Simulation summary

rev-vdW-DF2 gives the band of the Si-O stretch of OH bonded to Si (mixed with the bend of OH bonded to Si; motion of the slab's own bonds; the higher in wavenumber of 2 such; one mode per cell) at the reacting site before the step O-H* + SiMe2(NMe2)2 → O-SiMe(NMe2)2* + CH4 on amorphous SiO2 with 4.1 OH per nm² (1.5 nm² cell) (remark: such values missed their lab check in r2SCAN+rVV10; one small patch, and a learned potential made the glass) a harm. freq. of 1039 cm⁻¹.